Simulation summary

Crystal & Symmetry & Functional & Result & lab value \\
\hline
inverse perovskite Sr3GeO & Pnma, no. 62 & r2SCAN+rVV10 & calculated density 4.59 g/cm³; formation energy ΔEcp relative to the most competing phases -22 meV atom⁻¹; E_coh per atom 4.19 eV/atom & - \\
monoclinic Co2OsGe2As4 & P2_1/c, no. 14 & DFT-r2SCAN & calculated density 8.81 g/cm³; formation energy ΔEcp relative to the most competing phases 68 meV atom⁻¹; E_coh per atom 4.23 eV/atom; DOS(EF) 0.18 per eV per atom & - \\
monoclinic ZnV2O6 (zinc metavanadate) & C2/m, no. 12 & DFT-r2SCAN & calculated density 4.06 g/cm³; formation energy ΔEcp relative to the most competing phases 13 meV atom⁻¹; E_coh per atom 5.42 eV/atom & ZnV2O6 (C2): density = 4350 kg/m³ \\
monoclinic Ti2TaPbC2Sb & P2_1/m, no. 11 & DFT-r2SCAN & calculated density 8.66 g/cm³; E_coh per atom 6.08 eV/atom; DOS(EF) 0.269 per eV per atom & - \\
rhombohedral Sr2Ni3 & R-3m, no. 166 & DFT-r2SCAN & calculated density 4.66 g/cm³; formation energy ΔEcp relative to the most competing phases -17 meV atom⁻¹; E_coh per atom 3.56 eV/atom; DOS(EF) 0.65 per eV per atom & - \\
Ti2Au2Zn & I4/mmm & DFT-r2SCAN & calculated density 11.32 g/cm³; formation energy ΔEcp relative to the most competing phases 24 meV atom⁻¹; E_coh per atom 3.94 eV/atom; DOS(EF) 0.49 per eV per atom & - \\
triclinic LiBa7Cu4Ir4O24 & P1, no. 1 & r2SCAN+U & calculated density 7.46 g/cm³; formation energy ΔEcp relative to the most competing phases 68 meV atom⁻¹; DOS(EF) 0.35 per eV per atom & - \\
KAlTe2 & Fdd2 & r2SCAN+rVV10 & calculated density 3.77 g/cm³; formation energy ΔEcp relative to the most competing phases 48 meV atom⁻¹; E_coh per atom 3.32 eV/atom & - \\
MgCr2Pt9 & P4/mmm & DFT-r2SCAN & calculated density 17.50 g/cm³; formation energy ΔEcp relative to the most competing phases -2 meV atom⁻¹; E_coh per atom 5.42 eV/atom; DOS(EF) 1.16 per eV per atom & - \\
NbGeSb & I4/mmm & DFT-r2SCAN & calculated density 8.25 g/cm³; formation energy ΔEcp relative to the most competing phases 168 meV atom⁻¹; E_coh per atom 4.49 eV/atom; DOS(EF) 0.56 per eV per atom & - \\
trigonal Cd3Sb2I6 & P-3m1, no. 164 & r2SCAN+rVV10 & calculated density 5.66 g/cm³; formation energy ΔEcp relative to the most competing phases 20 meV atom⁻¹; E_coh per atom 2.23 eV/atom & - \\
orthorhombic palladium disulfide & Pbca, no. 61 & DFT-r2SCAN & calculated density 4.71 g/cm³; formation energy ΔEcp relative to the most competing phases -33 meV atom⁻¹; E_coh per atom 3.68 eV/atom & density = 4.71 g/cm³ (orthorhombic) \\
trigonal AuSbTe & P3m1, no. 156 & DFT-r2SCAN & calculated density 9.63 g/cm³; formation energy ΔEcp relative to the most competing phases 56 meV atom⁻¹; E_coh per atom 2.83 eV/atom; DOS(EF) 0.38 per eV per atom & - \\
monoclinic KFe10GaGe2As2 & Pm, no. 6 & DFT-r2SCAN & calculated density 6.56 g/cm³; formation energy ΔEcp relative to the most competing phases 132 meV atom⁻¹; E_coh per atom 4.05 eV/atom; DOS(EF) 0.52 per eV per atom & - \\
RbTiO3 & P-1 & DFT-r2SCAN & calculated density 3.82 g/cm³; formation energy ΔEcp relative to the most competing phases 47 meV atom⁻¹; E_coh per atom 5.36 eV/atom & - \\
orthorhombic CsNb3O8 & Cmcm, no. 63 & DFT-r2SCAN & calculated density 4.55 g/cm³; formation energy ΔEcp relative to the most competing phases 4 meV atom⁻¹; E_coh per atom 6.41 eV/atom & - \\
trigonal Lu3Hf2TiC4 & P-3m1, no. 164 & DFT-r2SCAN & calculated density 10.13 g/cm³; formation energy ΔEcp relative to the most competing phases 55 meV atom⁻¹; E_coh per atom 6.81 eV/atom; DOS(EF) 0.39 per eV per atom & - \\
monoclinic SO3 (sulphur trioxide) & P2_1/c, no. 14 & r2SCAN+rVV10 & calculated density 2.62 g/cm³; formation energy ΔEcp relative to the most competing phases -205 meV atom⁻¹; E_coh per atom 4.07 eV/atom & density = 2.42 g/cm³ (asbestos-like form); SO3 (phase not stated): cohesive energy = 1480.8 kJ/mol (298 K) \\
NaY11C6 & R-3m & DFT-r2SCAN & calculated density 4.23 g/cm³; formation energy ΔEcp relative to the most competing phases 66 meV atom⁻¹; E_coh per atom 5.45 eV/atom; DOS(EF) 0.26 per eV per atom & - \\
cubic PrRhTe & F-43m, no. 216 & r2SCAN+rVV10 & calculated density 8.36 g/cm³; formation energy ΔEcp relative to the most competing phases -7 meV atom⁻¹ & - \\
hexagonal Y3BeBS7 & P6_3, no. 173 & DFT-r2SCAN & calculated density 3.54 g/cm³; formation energy ΔEcp relative to the most competing phases 38 meV atom⁻¹; E_coh per atom 5.36 eV/atom & - \\
orthorhombic NaOH·H2O & Pca2_1, no. 29 & r2SCAN+rVV10 & calculated density 1.87 g/cm³; E_coh per atom 3.59 eV/atom & NaOH(H2O) (Pbca): density = 1710 kg/m³ \\
cubic Ta4Os4Ir4Zn3Al & P-43m, no. 215 & DFT-r2SCAN & calculated density 17.30 g/cm³; formation energy ΔEcp relative to the most competing phases 58 meV atom⁻¹; E_coh per atom 6.80 eV/atom; DOS(EF) 0.63 per eV per atom & - \\
rock-salt titanium mononitride & - & DFT-r2SCAN & calculated density 5.42 g/cm³; formation energy ΔEcp relative to the most competing phases -66 meV atom⁻¹; E_coh per atom 6.67 eV/atom; DOS(EF) 0.41 per eV per atom & density = 5.4 g/cm³ (cubic (fcc)), cohesive energy = 305 kcal/mol \\
orthorhombic CuZn2Ta2N5 & Cmc2_1, no. 36 & DFT-r2SCAN & calculated density 8.29 g/cm³; formation energy ΔEcp relative to the most competing phases 88 meV atom⁻¹; E_coh per atom 5.34 eV/atom & - \\
triclinic Lu6Nb3C8 & P1, no. 1 & DFT-r2SCAN & calculated density 9.74 g/cm³; formation energy ΔEcp relative to the most competing phases 21 meV atom⁻¹; E_coh per atom 6.86 eV/atom; DOS(EF) 0.17 per eV per atom & - \\
orthorhombic Rb2BeSe2 & Ibam, no. 72 & r2SCAN+rVV10 & calculated density 3.89 g/cm³; formation energy ΔEcp relative to the most competing phases -42 meV atom⁻¹; E_coh per atom 3.42 eV/atom & - \\
BaHf(BO3)2 & R-3c & DFT-r2SCAN & calculated density 5.54 g/cm³; formation energy ΔEcp relative to the most competing phases -39 meV atom⁻¹; E_coh per atom 6.98 eV/atom & - \\
tetragonal Ti33Ge2Si13 & I422, no. 97 & DFT-r2SCAN & calculated density 4.62 g/cm³; formation energy ΔEcp relative to the most competing phases 39 meV atom⁻¹; E_coh per atom 5.27 eV/atom; DOS(EF) 0.56 per eV per atom & - \\
cubic Sc2CoGa & Fm-3m, no. 225 & DFT-r2SCAN & calculated density 5.21 g/cm³; formation energy ΔEcp relative to the most competing phases 20 meV atom⁻¹; E_coh per atom 4.42 eV/atom; DOS(EF) 0.37 per eV per atom & - \\
hexagonal B10O9N4 & P-6, no. 174 & DFT-r2SCAN & calculated density 1.89 g/cm³; formation energy ΔEcp relative to the most competing phases 16 meV atom⁻¹; E_coh per atom 6.76 eV/atom & - \\
monoclinic In3BiTe & P2_1/m, no. 11 & r2SCAN+rVV10 & calculated density 7.10 g/cm³; formation energy ΔEcp relative to the most competing phases 81 meV atom⁻¹; E_coh per atom 2.71 eV/atom; DOS(EF) 0.02 per eV per atom & - \\